[PBEsol] IrSe2 [C2/m, No. 12]: N(E) within ~0.4 eV of E_F = 0.262 states/eV per atom